Computed values

With HSE06 at r2SCAN's lattice, we obtain for S on Si's site next to interstitial Cl in diamond cubic Si [Fd-3m] (charge 0, Cs symmetry) an average S–Si bond length (2 bonds of the defect S, 64-site supercell, single k-point) of 2.172 Å and a defect bond length d_Cl-Si from a single-k-point calculation in the 64-site supercell of 2.121 Å.

With r2SCAN meta-GGA, we obtain for Ru [Fm-3m] (sheared along [1-10] on (111), cell otherwise free to relax) an interatomic distance of the Ru-Ru neighbours stretched most by the load at 0% strain in shear of 2.676 Å, an interatomic distance of the Ru-Ru neighbours stretched most by the load at 1.4% strain in shear of 2.690 Å, an interatomic distance of the Ru-Ru neighbours stretched most by the load at 3.5% strain in shear of 2.713 Å and an interatomic distance of the Ru-Ru neighbours stretched most by the load at 7% strain in shear of 2.753 Å.

Calculations on diffusion of the interstitial H along the (112)[1-10] symmetric tilt grain boundary in θ-CuAl2 with DFT (PBEsol) (remark: not checked against measurements) yield a defect formation energy at the boundary minus that of the same defect in bulk CuAl2 of -0.09 eV.

With transition-state theory on HSE06-D3(BJ)//r2SCAN+rVV10 with a CCSD(T) cluster correction, we obtain for the etch step (*C)2(*CH)CH + HF(g) + HF(g) → (*C)2(*CH)CF + HF(g) + H2(g) (HF replacing H, with a second HF as the proton's relay) on diamond(100)-(2×1), with one H on each dimer atom (lateral cell size: 1.01 nm²) (remark: r2SCAN+rVV10 missed its lab check on barriers; the saddle may be that of another motion) a decadic logarithm of the barrier-crossing rate constant in s⁻¹ from the adsorbed state at 25 °C of -44.7, a decadic logarithm of the barrier-crossing rate constant in s⁻¹ from the adsorbed state at 250 °C of -19.9 and a decadic logarithm of the barrier-crossing rate constant in s⁻¹ from the adsorbed state at 600 °C of -6.7.